Compound	Space group	System	Functional	Computed smallest direct gap [eV]	experiment
C14H14Cl2N2OZn	P-1	-	M06-2X	5.285	-
tetragonal CrBaO4	I41/a, No. 88	-	PBEsol+U	2.742	CrBaO4 (Pnma): band gap 2.63 eV
cubic Sr2NH	Fd-3m, No. 227	-	r2SCANh	2.524	-
triclinic C6H6TlIO2	P-1, No. 2	in the C6H6AlIO2 lattice	rVV10	2.383	-